First-principles data

TiFeIrAl (F-43m), temperature: 300, bands: hse06, carriers: electrons, doping: 19
functional: strained cells' levels (r2SCAN, without spin-orbit coupling)
conduction-band deformation potential: 2.3 eV

aluminum vanadate (Cmcm), temperature: 300
functional: Boltzmann equation in PET-OMAD, on a structure that the potential relaxed and DFT didn't
mean LTC at room temperature (phonon Boltzmann equation, machine-learned force field): 21.73 W/(m K)
highest principal lattice thermal conductivity at room temperature from the Peierls–Boltzmann equation with a machine-learned force field: 23.89 W/(m K)
smallest eigenvalue of κ_lat (ML potential, phonon BTE, T = 300 K): 19.66 W/(m K)
κ_L,max/κ_L,min at room temperature (MLIP, BTE): 1.22
Tr(κ_L)/3 of the isotope-pure crystal at room temperature from the phonon Boltzmann equation with an ML interatomic potential: 21.76 W/(m K)
average phonon broadening relative to mode frequency at room temperature from the BTE with a machine-learning force field: 0.97 %

Li6C3Cl2 (Pbca)
functional: HSE06 hybrid DFT
computed energy gap: 3.19 eV

SnBaGeSbAs (P42), temperature: 300, bands: hse06, carriers: electrons, doping: 19
functional: derived from AMSET without the carriers' screening of phonons (r2SCAN's bands fitted to HSE06's, with spin-orbit coupling), and from the phonons' Boltzmann equation (r2SCAN)
maximum n-type thermoelectric figure of merit at room temperature using the computed κ_L: 0.67

Al2SiSe (I-42d), (110) face
functional: r2SCAN meta-GGA
valence band maximum below the vacuum level: 5.31 eV

Mg2Si5O12 (P2/c)
functional: r2SCAN meta-GGA
static dielectric constant κ: 6.1

SnGa2ZnCs4Te8 (Cc)
functional: HSE06 hybrid DFT
computed energy gap: 1.45 eV

NdBiHf2O7 (Cc)
functional: r2SCAN meta-GGA
density: 8.71 g cm⁻³
energy above the convex hull of competing phases: 1 meV atom⁻¹

Mo2Cs3N5 (R-3c), temperature: 300
functional: r2SCAN meta-GGA
largest eigenvalue of κ_lat (r2SCAN, phonon BTE, T = 300 K): 1.23 W/(m K)
isotope-pure κ_ph at room temperature, averaged over directions (BTE, r2SCAN): 0.82 W/(m K)
Γ_4ph/Γ_total of heat-carrying phonons at room temperature (r2SCAN, BTE): 20.9 %
Λ at κ_cum/κ_L = 0.5 (r2SCAN phonon BTE, 300 K): 1.8 nm
lattice thermal conductivity along the a axis at room temperature from the Boltzmann transport equation with r2SCAN: 0.62 W/(m K)
b-axis κ_l at room temperature obtained by solving the BTE with the r²SCAN functional: 0.62 W/(m K)

BaLiSb (P63/mmc)
functional: r2SCAN+rVV10
formation energy per atom: -1.15 eV atom⁻¹

GaInZnGeN4 (I-4)
functional: HSE06 hybrid DFT
computed energy gap: 1.93 eV

wurtzite-stannite HgCu2SiSe4
functional: HSE06 hybrid DFT
minimum direct CB1–CB2 splitting near the CBM (HSE06, up to 5 eV): 0.63 eV

Zn4Cu9Ba (I4/mcm)
functional: r2SCAN meta-GGA
mean atomic volume: 14.6 Å³ per atom

FeNbO4 (Pmmn)
functional: r2SCAN+U
lowest optical phonon frequency: 23 1/cm

BeInAlSiAs4 (I-4), (121) surface
functional: r2SCAN+rVV10
surface energy σ: 1.06 J/m^2

NiSn (P63/mmc), (21-30) surface, no spin
functional: r2SCAN meta-GGA
workfunction: 4.58 eV

Ta3CoY2Ba6O18 (R-3), (10-14) face, no spin
functional: r2SCAN+rVV10
valence band maximum below the vacuum level: 3.86 eV

Pt6SbAsTe2 (R3m)
functional: r2SCAN meta-GGA
mean atomic volume: 20.6 Å³ per atom

MgCd2S3 (Cmc21), (110) surface
functional: r2SCAN meta-GGA
surface energy σ: 0.49 J/m^2

CuAg2O4 (P21/c)
functional: r2SCAN+U
computed energy gap: 0.55 eV

Sn4Ga12ZnBa4P6 (I-43m)
functional: r2SCAN meta-GGA
computed energy gap: 0.70 eV

Sn2SbTe2 (R-3m)
functional: r2SCAN+rVV10
bulk modulus: 30 GPa

MgMn4Be10As10 (C2/m)
functional: r2SCAN meta-GGA
formation energy per atom: -0.29 eV atom⁻¹

rhodium(III) oxide (R-3c), temperature: 300, grain: 20
functional: r2SCAN meta-GGA
lattice thermal conductivity κ_L in the c direction at room temperature from the phonon BTE with the r2SCAN functional: 67.17 W/(m K)